First-principles data

* C-decorated Σ7(321)/[-111] STGB in fcc-Cu, areal solute density 1.05 atoms/nm²: DFT-PBEsol (remark: the same calculation in r2SCAN missed its lab check) segregation energy at the most favorable segregation site, referenced to the lowest-energy bulk Cu site (negative means segregation is favorable) -0.74 eV